Computed values

V_O defect in the interface region of a-HfO2 on a-In3GaZn2O8, 0.1 Å into the amorphous HfO2 from interface 1, total charge +2, reaction: H in the O vacancy + H on a nearby anion → the vacancy + H2 / r2SCAN + transition-state theory with a kT/h prefactor (remark: one path at one site in one model; not checked against measurements) / log10 k_f (k_f in s⁻¹, ZPE-corrected) at 125 °C: 8.4 / log10 k_f (k_f in s⁻¹, ZPE-corrected) at 400 °C: 10.5
monoclinic HfO2, arsenic substitutional on oxygen, charge +2, spin 1/2, on the O site with 3 Hf at a mean 2.08 Å, about C1 symmetry, nucleus: O with 4 Hf at 2.13 to 2.28 Å, 2.79 Å from the atom with the most spin / DD-PBE0 on HSE06 geometries (remark: this charge is never the stable one) / isotropic ¹⁷O hyperfine constant A_iso: -19.3 MHz / ¹⁷O anisotropic hfi parameter (A∥ − a)/2: -6.26 MHz / electric quadrupole interaction constant eQV_zz/h of O-17: 0.67 MHz / Voronoi atomic spin population ρ: 0.046 electrons
TiN (Fm-3m), (001)[100] shear loading, all other σ_ij = 0 / r2SCAN meta-GGA (remark: this method missed its lab check) / ideal shear strength τ_max (first peak of true stress vs. strain): 39.0 GPa / ratio of ideal shear strength to shear modulus: 0.212
B at the Mo(110)/α-quartz SiO2(0001) coincidence interface with O-terminated SiO2, optimal segregation site, A = 1.19 nm² per solute, coincidence lattice of 17:6 surface meshes, azimuthal rotation 4.7°, SiO2 strained by -0.9% and -4.3% / r2SCAN meta-GGA (remark: an idealized interface, with no sites tried inside the SiO2; the partner has distorted) / minimum B-Mo distance from the solute: 2.16 Å / Bader charge of solute B: -0.83 e / B solute Voronoi volume: 14.8 Å3
alpha-SnO (P4/nmm), Ba on Sn's site / DD-RSH-CAM (remark: this method missed its lab check) / sole stable charge state: 0.00 e
a-In-Ga-O (cation ratio In:Ga = 3:1), Ga atom (bonded to 4 O; 3.18 Å from the defect) at interstitial H (charge -1; as H on metal; nearest metals In at 1.8 Å, In at 1.9 Å, Ga at 2.8 Å, Ga at 3.2 Å and In at 3.5 Å) / r2SCAN meta-GGA (remark: not checked against measurements; a learned potential made the glass; usually not the lowest form at this charge; without the cell's charged background, about 0.2 eV higher per unit of positive charge; with the core hole its sign may differ) / Ga 1s BE shift (initial state only) vs. mean Ga BE of the defect-free film: -0.32 eV / initial-state gallium 1s core-electron binding energy minus that of the same atom without the defect: -0.08 eV
dangling bond on a silicon atom with two Si and one O nearest neighbors, in the vicinity of the SiO2/Si(001) interface, 1.2 Å into the Si from interface 1, total charge 0, reaction: Si-H + H′2 → Si-H′ + HH′ / HSE06 hybrid DFT (remark: one path at one site in one model; this method missed its lab check) / relative energy of the initial configuration (zero: neutral passivated defect alone + gaseous H2): 0.01 eV / energy of the transition state with respect to a lone neutral passivated site and a free H2 molecule: 2.09 eV / energy of the final state with respect to the neutral passivated site alone and a free H2 molecule: 0.57 eV
gaseous Al(O2CH)2, name: bis(formato)aluminium / PBE0-D3(BJ)//ωB97X-D3(BJ) (remark: not checked against measurements) / first vertical ionization energy: 7.73 eV / adiabatic ionization energy (AIE): 6.19 eV / VEA: 0.47 eV / AEA with rearrangement upon electron attachment: 1.48 eV / vertical photodetachment energy of the anion in its rearranged form: 3.15 eV
amorphous In-Ga-Zn oxide (In:Ga:Zn = 1:3:6), Zn atom (bonded to 4 O; 2.71 Å from the defect) at interstitial H (charge -1; as a hydroxyl; nearest metals Ga at 2.3 Å, Zn at 2.4 Å, Zn at 2.7 Å, Zn at 2.8 Å and In at 3.0 Å) / LAK on r2SCAN geometries (remark: such values missed their lab check; a learned potential made the glass; metals trap two of the electrons, and in HSE06 such forms are almost never as stable as charge +1) / ⁶⁷Zn NQCC (C_Q): 27.2 MHz
methylated amorphous SiO2 (a model of SiOCH), with 2.8 Si-CH3 and 1.4 OH per nm², carrying the product of C-H* + RuO4 → C-(RuO4·H)*, reaction RuO2(OH)(μ-O)* + H2 → RuHO2(μ-O)* + H2O, simulation cell cross-section 1.45 nm² / r2SCAN+rVV10 (remark: one patch of a glass that a learned potential made; the slab may have a lower form) / H–O separation at the saddle point for the bond that forms: 1.25 Å / Ru–H separation at the saddle point for the bond that forms: 1.83 Å / interatomic H–H distance at the TS for a bond that breaks: 1.07 Å / lower bound on the saddle-point imaginary frequency: 1455 1/cm
self-trapped holes (a peroxide at charge +2) in amorphous In-Ga-Zn oxide (In:Ga:Zn = 5:1:6), on atoms within a few Å of an O site at the top of the valence band, originally bonded to Zn at 1.99 Å, Zn at 2.01 Å, In at 2.10 Å, Zn at 2.17 Å / HISS (remark: a learned potential made the glass; not checked against measurements, and a related check on crystals missed; one site in one model) / transition level (2+/0) below E_c: 2.06 eV / transition level (2+/0) above E_v: 1.04 eV
bare NiAl(110), C atom (bonded to 3 H and Si; one of 3 alike) of intact adsorbed SiMe3(OMe), coverage 1.08 per nm² / r2SCAN ΔSCF on r2SCAN+rVV10 geometries (remark: not checked against measurements) / initial-state part of the C 1s shift (relative to C bonded to 3 H and Si in gaseous SiMe3(OMe), after adding the adsorbate-free surface's work function): 1.29 eV
bare (0001) facet of β-phase Si3N4, band of the N-C stretch of CH3 bonded to N (mixed with the rock of CH3 bonded to C; the higher in wavenumber of 2 such; one mode per cell) at the reacting site after the step Hf(NEtMe)4 → Hf(NEtMe)3* + NEtMe*, supercell cross-section 1.5 nm² / rev-vdW-DF2 (remark: the product may have lower forms) / mean bond distance of the stretching bonds: 1.461 Å
AlN(10-10) slab with 9.7 HBr per nm² adsorbed on its originally bare surface, 0.93 nm^2 surface supercell / RPBE//r2SCAN+rVV10 (remark: a rebuilt layer, which a real surface needn't reach) / vacuum level offset between the modified and unmodified surfaces (modified minus unmodified), referenced to the bulk-like region of the slab: 2.74 eV
substitutional O impurity at a lattice site 4.4 Å beneath the (110) surface of W, O displaced from the lattice site after relaxation / r2SCAN+rVV10 on rescaled rev-vdW-DF2 geometries (remark: the same calculation in rev-vdW-DF2 missed its lab check on pure metals) / ΔE for host + H2O(g) → host with O replacing one W + H2(g) + W(s): 3.42 eV
antipolar Pbca ZrO2 (211) slab in vacuum (5 cation layers), Miller indices referred to a 10.1 × 5.3 × 5.1 Å cell, under +3% biaxial strain, clean surfaces / r2SCAN+rVV10 (remark: the same calculation in HSE06 missed its lab check; the k-mesh can miss a band edge) / mean bulk-based ionization potential (IP) of the top and bottom surfaces: 6.81 eV
amorphous SiO2 layer between (001)-oriented TiN electrodes with an added O coverage of 1.7 nm⁻², interface (2) / LAK (remark: one small model of the interface; the same calculation in HSE06 failed its lab check on electron barriers) / Φ_B,p at the metal/oxide interface: 3.92 eV
Al3Sc (Pm-3m), Cl on Sc's site / PBEsol + defect scattering theory (remark: not checked against measurements) / dρ_0/dc (c → 0): 10.7 μΩ cm per at.%
adsorbed MoO2Br on Si-terminated tetragonal MoSi2(112) / r2SCAN+rVV10//rev-vdW-DF2 (remark: the same calculation in rev-vdW-DF2 missed its lab check; the surface itself rearranges) / ΔE_ads (negative for stable adsorption): -5.29 eV / formation energy referenced to solid Mo and gas-phase HBr, H2O and H2: -3.42 eV
a 4-atom W cluster on bare cubic TaN(100), distorted, lowest form found, unreacted with the surface / r2SCAN+rVV10 (remark: this method missed its lab check; rests on an intact structure that is metastable against reacting with the surface; the program warned about an electronic state; the slab's magnetism may be an artefact; a soft, vacancy-free slab, unlike the real crystal) / E_b = [n E_adatom/slab − E_cluster/slab − (n − 1) E_slab]/n: 1.79 eV / binding energy of one atom to the rest of the adsorbed cluster, relative to an isolated adatom (positive if bound): 3.12 eV / formation energy per atom relative to the bulk metal: 2.36 eV / binding energy per atom relative to free atoms (positive = bound): 5.99 eV / reaction energy for dissociation into adsorbed fragments of 2 and 2 atoms: 3.22 eV
reaction of VO(OH)2–OVO(OH)2 (model compound for V2O5) with HF and the H3O⁺ ion that cleaves the V–O linkage in water, with 3 extra waters treated explicitly, 1 mol L⁻¹ preassembled etchant, metal first coordinates the incoming group / r2SCAN-D4/SMD//B3LYP-D4 (remark: this method missed its lab check; the metal has fewer neighbors than in many solids, so may react far more easily than its film; the metal may hold too few waters; ωB97M-V's barriers on metals are below measured ones; forms with a further bridge, which can be much lower, were left out) / Gibbs energy of activation at 25 °C taken as the largest increase from the reactants or any preceding minimum: 50.3 kJ mol⁻¹ / lg(k/s⁻¹) per bond from Eyring theory at 25 °C and c(preassociated etchant) = 1 mol/L: 4.0
reaction of aqueous HF with Si(GeH3)2F-H (a cluster model of SiGe) that breaks the Si-H bond, extra explicit waters: 3, etchant: 1 M, mechanism: associative / r2SCAN-D4/SMD//B3LYP-D4 (remark: this method missed its lab check) / Gibbs energy of activation at 25 °C taken as the largest increase from the reactants or any preceding minimum: 46.0 kJ mol⁻¹ / log10 of the reaction rate per bond in 1/s from the Eyring equation at 25 °C with 1 M etchant: 4.7
amorphous InGaZnO4 film surface with an areal OH density of 6.9/nm², reaction O-H* + HfCl4 → O-HfCl3* + HCl, simulation cell cross-section 1.16 nm² / ωB97M-V//r2SCAN+rVV10 (remark: r2SCAN+rVV10 missed its lab check on barriers; one patch of a glass that a learned potential made; the slab has a lower form) / ΔE‡ relative to the separated reactants: -1.77 eV
flake-C13 adsorbed on Ru(0001), flake-C13: three fused rings of six bare carbon atoms, around one that they share / RPBE//rev-vdW-DF2 (remark: the same calculation in rev-vdW-DF2 missed its lab check) / formation energy w.r.t. CH4(g) + H2(g): 24.24 eV
wurtzite AlN with Gd on 8.33% of the cation sites, (0001) film at -2% biaxial strain, one quasi-random Al44Gd4N48 cell, single domain / DFT (PBEsol) (remark: the same calculation in r2SCAN+rVV10 missed its lab check) / out-of-plane d33,f of a substrate-clamped film: 3.66 pm/V
VSi2 (P6222), (11-21) surface, outer planes as cut: VSi2/VSi2/VSi/Si at depths of 0.0/0.4/0.7/0.8 Å / rev-vdW-DF2 (remark: not checked against measurements) / work function: 4.61 eV [experiment: VSi2 (P6222): work function = 3.2 eV (298 K)]
the reaction C2H6* → C2H5* + H* on Si-terminated C54-TiSi2(111) / rev-vdW-DF2 (remark: this method missed its lab check) / activation energy from the adsorbed reactant: 1.39 eV / transition-state energy referenced to the vapour-phase reactant: 1.17 eV
Mg_Al + O_N complex at the (21-30)-plane 180° domain wall in wurtzite AlN, IDB*, kink density 1 per 2.5 cells, wall displacement via kink migration, defect charge state q = 0, located at (0.333, 0.667, 0) and (-0.333, 0.333, 0) in the non-polar reference (parent) cell, wall coverage one per 82 Å² / r2SCAN on r2SCAN+rVV10 geometries (remark: not checked against measurements) / highest overall energy barrier for domain-wall motion past the defect in the easier direction: 1.235 eV / overall migration barrier of the domain wall past the defect in the harder direction: 1.274 eV / pristine-wall migration barrier for the same area of wall: 1.027 eV
bare (110) face of molybdenum, reaction MoOCl4 → MoOCl3* + Cl* at a full inhibitor layer of trimethoxy(propyl)silane (bound by Si(nPr)(OMe)3 → SiC5H13O2* + CH2O* + ½ H2; 2.0 per nm²), cell footprint 1.54 nm², gas pressure set to 10 Pa / transition-state theory on rev-vdW-DF2//r2SCAN+rVV10 (remark: not checked against measurements; an unconfirmed saddle; the inhibitors move aside, over an unknown barrier; with estimated vibrations) / Arrhenius parameter E_a for the rate constant from the adsorbed state at 400 °C: 0.20 eV / log10 of the first-order rate constant for reaction of the adsorbed species, in s⁻¹, at 400 °C: 11.7 / log10 of the backward rate constant (s⁻¹) at 400 °C: 12.1 / log10 of the forward turnover frequency in s⁻¹ at 400 °C, neglecting the reverse reaction: 4.1
gas-phase dissociation NiF(dmamp) → Ni(dmamp) + F, dmamp: 1-dimethylamino-2-methyl-2-propoxo / PBE0-D3(BJ)//ωB97X-D3(BJ) (remark: not checked against measurements) / ΔE_diss(0 K): 5.28 eV
CN adlayer on the Si-terminated TiSi(210) surface (b < c < a), cell cross-section 0.97 nm^2 / optB88-vdW//rev-vdW-DF2 (remark: not checked against measurements; at best metastable in rev-vdW-DF2; a forced packing, past saturation) / average formation energy ΔE_form per adsorbed species at 13.3 adsorbates/nm², with gaseous CH4, NH3 and H2 as references: 3.20 eV
diamond cubic Si (Fd-3m), complex of a boron substitutional and a bismuth substitutional, q = 0, C3v / PBEsol at r2SCAN's lattice / B–Si separation averaged over 3 neighbours of the defect's boron atom (64-site supercell, single-k-point sampling): 2.058 Å